Simulation summary

α-Al2O3 (space group R-3c), V(Al) defect, charge 0, spin 3/2, about C3 symmetry, nucleus: Al with 6 O at 1.82 to 1.98 Å, 1.93 Å from the atom with the most spin, mean of 3 alike; r²SCAN on HSE06 geometries (remark: the ground state is unsure); ²⁷Al nuclear quadrupole coupling constant (NQCC): 3.06 MHz; spin density integrated over the atom's Voronoi cell: -0.005 electrons
AlN, Al(i) defect, charge 0, spin 1/2, about Cs symmetry, nucleus: Al with 3 N at 1.89 to 1.94 Å and 1 Al at 2.30 Å, with the most spin; PBEsol on HSE06 geometries; ²⁷Al nuclear quadrupole coupling constant (NQCC): -7.04 MHz; spin density integrated over the atom's Voronoi cell: 0.158 electrons